MS2 predicts that Se incorporated on the S sublattice (SeS) in pyrite CuS2 (1 in every 16 substituted) (remark: doubtful: it includes the strain energy of another functional's geometry) has a substitutional energy of 0.13 eV.

r2SCAN meta-GGA predicts that a neutral interstitial H atom (H_i) in TiNi3-type Pd3Th (P63/mmc, No. 194) (32 atoms per supercell) has a D(E) averaged from about 0.4 eV below to about 0.4 eV above EF of 0.212 states/eV per atom.

PBE+D3 predicts that the neutral Al vacancy (VAl) (site 4 of 4) in Al4AsSb3 (Cm, No. 8) (32-atom supercell, elemental reference states) (remark: doubtful: it includes the strain energy of another functional's geometry) has an E_f of 2.34 eV.

DFT (PBEsol) gives the neutral Al vacancy (VAl) in AlLiBr4 (Cmmm, No. 65) (48 atoms per supercell) a mean outward relaxation of the nearest neighbours around the defect of 0.029 Å and a max. displacement of host atoms of 0.531 Å.